Crystal  Case  Functional  Remark  ⁷³Ge isotropic HF parameter a [MHz]  Uniaxial part (A∥ − A_iso)/2 of the Ge-73 hyperfine tensor [MHz]
germanium (Ge)  O(i)-S(Ge), at the measured lattice, charge +1, spin 1/2, about C1 symmetry, nucleus: Ge with 4 Ge at 2.44 to 2.45 Å, 6.08 Å from the atom with the most spin  DD-PBE0 on HSE06 geometries  the isotropic part lacks core polarization  -18.9  -0.93